DFT results

CaCrRuP₂ (space group I4̄m2, tetragonal) by r²SCAN → reflectivity for light of wavelength 450 nm 41 %, reflectivity for light of wavelength 550 nm 42 %, reflectivity for light of wavelength 633 nm 47 %, reflectivity for light of wavelength 650 nm 47 %
zinc-blende HgSe by r2SCAN+rVV10 → reflectivity for light of wavelength 450 nm 32 %, reflectivity for light of wavelength 550 nm 35 %, reflectivity for light of wavelength 633 nm 32 %, reflectivity for light of wavelength 650 nm 31 %
Ti4CoZn (space group P4/mmm) by r²SCAN → reflectivity for light of wavelength 450 nm 52 %, reflectivity for light of wavelength 550 nm 58 %, reflectivity for light of wavelength 633 nm 59 %, reflectivity for light of wavelength 650 nm 59 %
DyRh3C (space group Pm-3m) by r²SCAN → reflectivity for light of wavelength 450 nm 52 %, reflectivity for light of wavelength 550 nm 55 %, reflectivity for light of wavelength 633 nm 50 %, reflectivity for light of wavelength 650 nm 49 %
Mg₂NiAuN (space group P4/mmm, tetragonal) by r²SCAN → reflectivity for light of wavelength 450 nm 57 %, reflectivity for light of wavelength 550 nm 59 %, reflectivity for light of wavelength 633 nm 59 %, reflectivity for light of wavelength 650 nm 59 %
CaPt₂O₆ (space group P3̄1m, trigonal) by r²SCAN → reflectivity for light of wavelength 450 nm 18 %, reflectivity for light of wavelength 550 nm 19 %, reflectivity for light of wavelength 633 nm 13 %, reflectivity for light of wavelength 650 nm 13 %
Sc₃Cu₄Sn₄ (space group Immm, orthorhombic) by r²SCAN → reflectivity for light of wavelength 450 nm 52 %, reflectivity for light of wavelength 550 nm 53 %, reflectivity for light of wavelength 633 nm 53 %, reflectivity for light of wavelength 650 nm 53 %
SrMgSn₃ (space group I4̄m2, tetragonal) by r²SCAN → reflectivity for light of wavelength 450 nm 63 %, reflectivity for light of wavelength 550 nm 60 %, reflectivity for light of wavelength 633 nm 53 %, reflectivity for light of wavelength 650 nm 53 %
TiFeNiPt (space group Pmmm, orthorhombic) by r²SCAN → reflectivity for light of wavelength 450 nm 61 %, reflectivity for light of wavelength 550 nm 67 %, reflectivity for light of wavelength 633 nm 66 %, reflectivity for light of wavelength 650 nm 66 %
Zr3AuZn2 (space group P4/mmm) by r²SCAN → reflectivity for light of wavelength 450 nm 47 %, reflectivity for light of wavelength 550 nm 55 %, reflectivity for light of wavelength 633 nm 59 %, reflectivity for light of wavelength 650 nm 59 %
SrZn₃Sn₃ (space group R3̄m, rhombohedral) by r²SCAN → reflectivity for light of wavelength 450 nm 66 %, reflectivity for light of wavelength 550 nm 64 %, reflectivity for light of wavelength 633 nm 62 %, reflectivity for light of wavelength 650 nm 63 %
ScGeTe₃ (space group P2₁/m, monoclinic) by r2SCAN+rVV10 → reflectivity for light of wavelength 450 nm 46 %, reflectivity for light of wavelength 550 nm 45 %, reflectivity for light of wavelength 633 nm 43 %, reflectivity for light of wavelength 650 nm 43 %
CaMg₁₅In₄ (space group P4/mmm, tetragonal) by r²SCAN → reflectivity for light of wavelength 450 nm 84 %, reflectivity for light of wavelength 550 nm 83 %, reflectivity for light of wavelength 633 nm 84 %, reflectivity for light of wavelength 650 nm 84 %
Fe₂PdAu (space group P4/mmm, tetragonal) by r²SCAN → reflectivity for light of wavelength 450 nm 51 %, reflectivity for light of wavelength 550 nm 60 %, reflectivity for light of wavelength 633 nm 66 %, reflectivity for light of wavelength 650 nm 66 %
Zn₂Ga₁₀Sn (space group Fmmm, orthorhombic) by r²SCAN → reflectivity for light of wavelength 450 nm 90 %, reflectivity for light of wavelength 550 nm 90 %, reflectivity for light of wavelength 633 nm 90 %, reflectivity for light of wavelength 650 nm 90 %
Hf₄N₃ (space group C2/m, monoclinic) by r²SCAN → reflectivity for light of wavelength 450 nm 40 %, reflectivity for light of wavelength 550 nm 47 %, reflectivity for light of wavelength 633 nm 49 %, reflectivity for light of wavelength 650 nm 49 %
HfNbMo₂ (space group Fm3̄m, cubic) by r²SCAN → reflectivity for light of wavelength 450 nm 50 %, reflectivity for light of wavelength 550 nm 50 %, reflectivity for light of wavelength 633 nm 54 %, reflectivity for light of wavelength 650 nm 56 %
wurtzite InBi by r2SCAN+rVV10 → reflectivity for light of wavelength 450 nm 55 %, reflectivity for light of wavelength 550 nm 49 %, reflectivity for light of wavelength 633 nm 49 %, reflectivity for light of wavelength 650 nm 48 %
Ni₆Pd₂N (space group Fm3̄m, cubic) by r²SCAN → reflectivity for light of wavelength 450 nm 61 %, reflectivity for light of wavelength 550 nm 61 %, reflectivity for light of wavelength 633 nm 65 %, reflectivity for light of wavelength 650 nm 66 %
MgPdAuSn (space group F4̄3m, cubic) by r²SCAN → reflectivity for light of wavelength 450 nm 63 %, reflectivity for light of wavelength 550 nm 61 %, reflectivity for light of wavelength 633 nm 58 %, reflectivity for light of wavelength 650 nm 57 %
PdAsS (space group Pmn2₁, orthorhombic) by r²SCAN → reflectivity for light of wavelength 450 nm 47 %, reflectivity for light of wavelength 550 nm 45 %, reflectivity for light of wavelength 633 nm 40 %, reflectivity for light of wavelength 650 nm 41 %
RhPd₃ (space group I4/mmm, tetragonal) by r²SCAN → reflectivity for light of wavelength 450 nm 70 %, reflectivity for light of wavelength 550 nm 74 %, reflectivity for light of wavelength 633 nm 74 %, reflectivity for light of wavelength 650 nm 74 %
Hf₃IrN (space group Cmcm, orthorhombic) by r²SCAN → reflectivity for light of wavelength 450 nm 43 %, reflectivity for light of wavelength 550 nm 49 %, reflectivity for light of wavelength 633 nm 52 %, reflectivity for light of wavelength 650 nm 54 %
HfTa₃C₄ (space group Pm3̄m, cubic) by r²SCAN → reflectivity for light of wavelength 450 nm 26 %, reflectivity for light of wavelength 550 nm 40 %, reflectivity for light of wavelength 633 nm 61 %, reflectivity for light of wavelength 650 nm 64 %